{"compound": "BaTh(PO4)2", "space_group": "C2/c", "method": "r2SCAN", "bulk modulus [GPa]": 75}
{"compound": "ordered BaAg3In0.5Al0.5", "space_group": "#12", "method": "r2SCAN", "absorption of a small sphere in water (400 to 700 nm) [μm²/μm³]": 33, "absorption of a small sphere in water (700 to 1350 nm) [μm²/μm³]": 5.6}
{"compound": "tantalum aluminum boride (TaAlB4)", "space_group": "#71", "method": "r2SCAN", "resistivity times mean free path along worst axis [×10⁻¹⁶ Ω m²]": 17.2}
{"compound": "lanthanum platinum telluride (La6PtTe5)", "space_group": "#12", "method": "r2SCAN+rVV10", "mean Bader basin volume (La) [Å³]": 24.2, "mean Bader basin volume (Pt) [Å³]": 39.2, "mean Bader basin volume (Te) [Å³]": 42.4}
{"compound": "RbCaPO4", "space_group": "#11", "method": "r2SCAN", "mean Bader basin volume (Rb) [Å³]": 26.5, "mean Bader basin volume (Ca) [Å³]": 12.1, "mean Bader basin volume (P) [Å³]": 2.8, "mean Bader basin volume (O) [Å³]": 17.2}
{"compound": "mercury indium fluoride (HgInF)", "space_group": "#129", "method": "r2SCAN", "electrons per atom (filled shells, F 2p)": 5.5, "band centre from the Fermi level (filled shells, F 2p) [eV]": -6.32}
{"compound": "SrLaCuTeSe2", "space_group": "#63", "method": "HSE06", "computed band gap [eV]": 1.75}
{"compound": "La2Mg3Ru2 intermetallic", "space_group": "#12", "method": "r2SCAN", "colour CIELAB (L*)": 81, "colour CIELAB (a*)": 0.00, "colour CIELAB (b*)": 1, "colour CIELAB (C*)": 1}
{"compound": "MgTiCu4Zn2", "space_group": "P4/mmm", "method": "r2SCAN", "plasma frequency [eV]": 4.42, "rms Fermi velocity [×10⁵ m/s]": 4.87, "resistivity times mean free path [×10⁻¹⁶ Ω m²]": 13.8, "lowest plasma frequency [eV]": 4.17, "highest plasma frequency [eV]": 4.53, "resistivity times mean free path along best axis [×10⁻¹⁶ Ω m²]": 13.4}
{"compound": "NaZnMoO4(OH)", "space_group": "#62", "method": "r2SCAN shifted to the HSE06 gap", "onset of direct absorption at 1 per μm [eV]": 4.95, "computed onset above band gap [eV]": 0.24, "onset of direct absorption at 10 per μm [eV]": 5.26, "direct absorption at 589 nm [per μm]": 0.00, "efficiency of an ideal solar cell 0.5 μm thick by direct absorption [%]": 0.0}
{"compound": "sodium silver nickel fluoride (Na3Ag3NiF8)", "space_group": "#166", "method": "r2SCAN+U", "magnetisation [T]": 0.11}
{"compound": "calcium tin nitride (Ca3Sn2N2)", "space_group": "#139", "method": "r2SCAN", "absorption of a small sphere in water (400 to 700 nm) [μm²/μm³]": 24, "absorption of a small sphere in water (700 to 1350 nm) [μm²/μm³]": 8.4}
{"compound": "samarium platinum germanide (SmPtGe)", "space_group": "#62", "method": "r2SCAN", "colour CIELAB (L*)": 71, "colour CIELAB (a*)": 3, "colour CIELAB (b*)": 4, "colour CIELAB (C*)": 5}
{"compound": "Pu2TeF3", "space_group": "C2/m", "method": "r2SCAN", "states at Fermi level with spin-orbit coupling [per eV per atom]": 0.67}
{"compound": "Au14ZnIn intermetallic", "space_group": "#123", "method": "r2SCAN", "interband ε2 (0.5 eV)": 72, "interband ε2 (0.75 eV)": 28, "interband ε2 (1 eV)": 12, "interband ε2 (1.25 eV)": 6.5, "interband ε2 (1.5 eV)": 4.2, "interband ε2 (2 eV)": 2.5}
{"compound": "V6ReOs intermetallic", "space_group": "#123", "method": "r2SCAN", "states at the Fermi level per eV per atom of its element (V 3d)": 0.64, "states at the Fermi level per eV per atom of its element (Re 5d)": 0.26, "states at the Fermi level per eV per atom of its element (Os 5d)": 0.23}
{"compound": "C8H8Cl2O4S", "space_group": "#2", "method": "r2SCAN+rVV10", "distance to the next valence band [eV]": 0.10}
{"compound": "CrB-type scandium monosilicide", "method": "r2SCAN", "states at the Fermi level per eV per atom of its element (Sc 3d)": 0.74, "states at the Fermi level per eV per atom of its element (Si 3p)": 0.15}
{"compound": "strontium trisulfide", "space_group": "#113", "method": "r2SCAN", "mean Bader charge (Sr) [e]": 1.56, "mean Bader charge (S) [e]": -0.52}
{"compound": "K3Pr2AcS6", "space_group": "C2/m", "method": "r2SCAN+rVV10", "formation energy [eV per atom]": -2.15}
{"compound": "KU(PO4)2", "space_group": "R-3", "method": "r2SCAN+U shifted to the HSE06 gap", "onset of direct absorption at 1 per μm [eV]": 4.29, "computed onset above band gap [eV]": 0.27, "onset of direct absorption at 10 per μm [eV]": 4.43, "direct absorption at 589 nm [per μm]": 0.00, "efficiency of an ideal solar cell 0.5 μm thick by direct absorption [%]": 0.0}
{"compound": "Ra2InTaO6", "space_group": "Fm-3m", "method": "r2SCAN shifted to the HSE06 gap", "onset of direct absorption at 10 per μm [eV]": 6.12, "direct absorption at 589 nm [per μm]": 0.00, "efficiency of an ideal solar cell 0.5 μm thick by direct absorption [%]": 0.0}
{"compound": "ZnNiMoO(PO4)2", "space_group": "#62", "method": "r2SCAN+U", "hole mass (along b) [m_e]": 1.0, "hole mass (along c) [m_e]": 4.4}
{"compound": "Mg2Zr3PdPt2Al", "space_group": "#38", "method": "r2SCAN", "formation energy [eV per atom]": -0.82}